Computed values

MoPt6Ni5 (space group Cmmm, #65), V_Pt× (next to 2 Mo, 6 Ni and 4 Pt), 36-atom supercell, elemental reference states by PET-OMat-S (machine-learned potential) → formation energy 1.66 eV
TaV3Te8 (space group P-6m2, #187), neutral vanadium self-interstitial, 36-atom supercell, elemental reference states by LDA (remark: doubtful: it includes the strain energy of another functional's geometry) → formation energy 0.33 eV
Ba2Sr2Pd (space group P4/mmm, #123), Ar_i×, 30-atom supercell, elemental reference states by r2SCAN+SOC (remark: doubtful: it includes the strain energy of another functional's geometry) → formation energy 1.11 eV
Nb2AsP (space group Pc, #7), F_i×, 32-atom supercell, elemental reference states by PET-MAD-S 1.6 (machine-learned potential) → formation energy -1.51 eV
Mg7In4Sn (space group P-3m1, #164), V_Mg× (site 4 of 4), 48-atom supercell, elemental reference states by r2SCAN (remark: doubtful) → formation energy 0.86 eV
In3Ga2Al3P8 (space group Pm), neutral Ga-on-Al antisite (site 3 of 3), 32-atom cell, from the pure elements by r2SCAN → formation energy 0.47 eV
Hf3TaS2Se6 (space group P2/m), neutral Hf vacancy (next to 4 S and 2 Se), 36-atom cell, from the pure elements by HSE06+D3(BJ) (remark: doubtful: it includes the strain energy of another functional's geometry) → formation energy 6.59 eV
CrTiWN3 (space group P3m1, #156), O_i×, 24-atom supercell, elemental reference states by vdW-DF2 (remark: doubtful: it includes the strain energy of another functional's geometry) → formation energy 4.07 eV
CaAu10Cu2 (space group P-1), neutral N interstitial, 26-atom cell, from the pure elements by HSE06 (remark: doubtful: it includes the strain energy of another functional's geometry) → formation energy 3.10 eV
InGa6AsSb6 (space group P1, #1), V_Sb× (site 2 of 6), 42-atom supercell, elemental reference states by SOGGA (remark: doubtful: it includes the strain energy of another functional's geometry) → formation energy 2.05 eV
MgIr3 (space group I4/mmm), neutral Ir vacancy (site 1 of 2), 32-atom cell, Ir-rich by r2SCAN → formation energy 2.21 eV
Au4Ag7 (space group P-6m2), neutral Au vacancy (11-fold site), 33-atom cell, Au-rich by PBEsol (remark: doubtful) → formation energy 0.73 eV